Calculated properties

Q: What does HSE06 on r²SCAN geometries give for an In atom (with a share of the trapped electrons; neighbours O at 2.11, 2.12, 2.26 and 2.41 Å; nearest metal Ga at 2.64 Å; 4.52 Å from the defect) at interstitial H (charge -1; as a hydroxyl; nearest metals Ga at 2.4 Å, Zn at 2.6 Å, In at 2.8 Å, Ga at 3.1 Å and Zn at 3.3 Å) in non-crystalline InGaZnO4 (remark: such values missed their lab check, which had only other elements; a learned potential made the glass; metals trap two of the electrons, and in HSE06 such forms are almost never as stable as charge +1; includes a lasting rearrangement of the glass)?
A: The quadrupole coupling C_Q of ¹¹⁵In is -319 MHz and the field-gradient asymmetry η is 0.67.